Calculated properties

Formula	System	Theory	Remark	Result
bare Cu(111) surface	reaction [C8H17O3P]H* + Ru(EtCp)2 → [C8H17O3P]Ru(EtCp)* + EtCpH (Ru(EtCp)2 = bis(ethylcyclopentadienyl)ruthenium) at a full inhibitor layer of octylphosphonic acid (bound by OctPO3H2 → PC8H18O3* + ½ H2; 5.4 per nm²), less one molecule per cell,, slab cell with a surface area of 1.48 nm²	r²SCAN+rVV10	not checked against measurements; from a constrained structure, not a true saddle; the reference layer relaxed to a lower form	transition-state energy relative to the separated reactants 7.03 eV; barrier height measured from the adsorbed state 7.54 eV
amorphous Al2O3 with 7.2 OH per nm²	reaction [C8H17O3P]H* + MoO2Cl2 → [C8H17O3P]MoO2Cl* + HCl at a full inhibitor layer of octylphosphonic acid (bound by OctPO3H2 → OctPO3H2*; 4.5 per nm²), 1.11 nm² cell	ωB97M-V//r²SCAN+rVV10	not checked against measurements; from a constrained structure, not a true saddle; one patch of a glass that a learned potential made; the constraint may raise the top; the products lie above the transition state; the reference layer relaxed to a lower form; the slab has a lower form	transition-state energy relative to the separated reactants 0.62 eV
amorphous SiO<sub>2</sub> film surface with an areal OH density of 4.1/nm²	reaction O-H* + CoCp(CO)2 → O-Co(CO)2* + CpH (CoCp(CO)2 = dicarbonyl(cyclopentadienyl)cobalt) at a full inhibitor layer of bis(dimethylamino)dimethylsilane (bound by SiMe2(NMe2)2 + H* → SiC4H12N* + C2H7N; 2.1 per nm²), less one molecule per cell,, slab cell with a surface area of 1.45 nm²	rev-vdW-DF2//r²SCAN+rVV10	not checked against measurements; one patch of a glass that a learned potential made; the reference layer relaxed to a lower form; the slab has a lower form	transition-state energy relative to the separated reactants 1.49 eV; barrier height measured from the adsorbed state 2.08 eV; change in transition-state energy on inhibition, inhibited minus uninhibited, most favourable site on each surface 0.33 eV; ΔE, separated reactants → adsorbed products 0.59 eV; ΔE<sub>r</sub> for non-interacting reactants going to non-interacting products 1.23 eV
clean TiN(100)	reaction Ru(EtCp)2 → C14H17Ru* + H* (by C-H scission, on the surface's metal atoms; Ru(EtCp)2 = bis(ethylcyclopentadienyl)ruthenium) at a full inhibitor layer of phenylphosphonic acid (bound by PhPO3H2 → PC6H6O3* + ½ H2; 4.5 per nm²), slab cell with a surface area of 1.78 nm²	optB88-vdW//r²SCAN+rVV10	not checked against measurements; from a constrained structure, not a true saddle	transition-state energy relative to the separated reactants 2.82 eV; change in transition-state energy on inhibition, inhibited minus uninhibited, most favourable site on each surface 2.61 eV
Si(100)-(2×1) with Cl-Si-Si-Cl surface dimers (one Cl per dimer atom)	reaction Hf(NEtMe)4 → Hf(NEtMe)3* + NEtMe* (opening one of the surface's Si-Si bonds; Hf(NEtMe)4 = tetrakis(ethylmethylamido)hafnium), slab cell with a surface area of 1.18 nm²	rev-vdW-DF2//r²SCAN+rVV10	r2SCAN+rVV10 missed its lab check on barriers; a higher saddle may lie on the way; a lower path may exist; crowded by its periodic images	transition-state energy relative to the separated reactants 2.44 eV
bare W(110) surface	reaction Si2Cl6 → Si(SiCl3)Cl2* + Cl* at a full inhibitor layer of aniline (bound by aniline → C6H6N* + ½ H2; 2.7 per nm²), less one molecule per cell,, slab cell with a surface area of 1.48 nm²	optB88-vdW//r²SCAN+rVV10	not checked against measurements; other bonds change too	transition-state energy relative to the separated reactants -2.94 eV; change in transition-state energy on inhibition, inhibited minus uninhibited, most favourable site on each surface -2.37 eV; ΔE, separated reactants → adsorbed products -2.99 eV
OH-terminated monoclinic HfO<sub>2</sub>(-111) (2.3 terminal and 2.3 bridging OH nm⁻²)	reaction O-H* + HfCl4 → O-HfCl3* + HCl at a full inhibitor layer of butanethiol (bound by BuSH + OH* → C4H9S* + H2O; 3.8 per nm²), less one molecule per cell,, slab cell with a surface area of 1.31 nm²	rev-vdW-DF2//r²SCAN+rVV10	not checked against measurements; from a constrained structure, not a true saddle	transition-state energy relative to the separated reactants -1.03 eV; barrier height measured from the adsorbed state 0.62 eV; change in transition-state energy on inhibition, inhibited minus uninhibited, most favourable site on each surface 0.93 eV
bare Ru(0001) surface	reaction HfCp(NMe2)3 → C11H22HfN3* + H* (by C-H scission; HfCp(NMe2)3 = (cyclopentadienyl)tris(dimethylamido)hafnium) at a full inhibitor layer of octylphosphonic acid (bound by OctPO3H2 → PC8H18O3* + ½ H2; 5.7 per nm²), less one molecule per cell,, slab cell with a surface area of 1.57 nm²	r²SCAN+rVV10	not checked against measurements; from a constrained structure, not a true saddle; the inhibitors move aside, over an unknown barrier; the reference layer relaxed to a lower form	transition-state energy relative to the separated reactants 6.05 eV; barrier height measured from the adsorbed state 6.80 eV; change in transition-state energy on inhibition, inhibited minus uninhibited, most favourable site on each surface 9.11 eV
bare Mo(110) surface	reaction InCp → In* + C5H5* (InCp = (cyclopentadienyl)indium) at a full inhibitor layer of butanethiol (bound by BuSH → C4H9S* + ½ H2; 5.9 per nm²), slab cell with a surface area of 1.54 nm²	optB88-vdW//r²SCAN+rVV10	not checked against measurements; a higher saddle may lie on the way; from a constrained structure, not a true saddle; other bonds change too; the inhibitors move aside, over an unknown barrier; the top may be a constrained point on the way into the layer	transition-state energy relative to the separated reactants 2.25 eV; change in transition-state energy on inhibition, inhibited minus uninhibited, most favourable site on each surface 4.47 eV
bare NiAl(110)	reaction MoO2Cl2 → MoO2Cl* + Cl* at a full inhibitor layer of aniline (bound by aniline → C6H6N* + ½ H2; 4.3 per nm²), 0.92 nm² cell	r²SCAN+rVV10	not checked against measurements; from a constrained structure, not a true saddle; the inhibitors move aside, over an unknown barrier; the top may be a constrained point on the way into the layer	transition-state energy relative to the separated reactants 0.97 eV; change in transition-state energy on inhibition, inhibited minus uninhibited, most favourable site on each surface 3.50 eV
hydroxyl-covered hexagonal La<sub>2</sub>O<sub>3</sub>(0001) (OH coverage 10.0 nm⁻²)	reaction O-H* + HfCl4 → O-HfCl3* + HCl at a full inhibitor layer of aniline (bound by aniline + OH* → C6H6N* + H2O; 3.3 per nm²), less one molecule per cell,, slab cell with a surface area of 1.20 nm²	ωB97M-V//r²SCAN+rVV10	not checked against measurements; from a constrained structure, not a true saddle; the slab has a lower form; the surface has many forms, and lower ones may exist; the true top may be higher	transition-state energy relative to the separated reactants -1.27 eV; barrier height measured from the adsorbed state 0.65 eV; change in transition-state energy on inhibition, inhibited minus uninhibited, most favourable site on each surface 1.36 eV
pristine cubic TaN(100), distorted	reaction MoCl5 → MoCl4* + Cl* at a full inhibitor layer of 3-hexyne (bound by hexyne → C6H9* + ½ H2; 3.2 per nm²), slab cell with a surface area of 1.54 nm²	rev-vdW-DF2//r²SCAN+rVV10	not checked against measurements; from a constrained structure, not a true saddle; its electronic state is in doubt; the ideal slab's distortion is peculiar to this cell; the inhibitors move aside, over an unknown barrier; the top may be a constrained point on the way into the layer	transition-state energy relative to the separated reactants 0.69 eV; change in transition-state energy on inhibition, inhibited minus uninhibited, most favourable site on each surface 7.27 eV